Computed values

* bixbyite In2O3 (Ia-3), Hf on In's site next to Mg on In's site, charge +1, spin 1/2, on the In site with 6 O at a mean 2.18 Å and the In site with 6 O at a mean 2.19 Å, about C1 symmetry, nucleus: In with 6 O at 2.13 to 2.19 Å, 2.19 Å from the atom with the most spin: HSE06 hybrid DFT quadrupole coupling eQVzz/h of ¹¹⁵In -92.8 MHz, field-gradient asymmetry η 0.22, net spin on the atom (in its Voronoi cell) -0.010 electrons, net s spin on the atom (in its PAW sphere) -0.006 electrons, net p spin on the atom (in its PAW sphere) -0.007 electrons, net d spin on the atom (in its PAW sphere) 0.001 electrons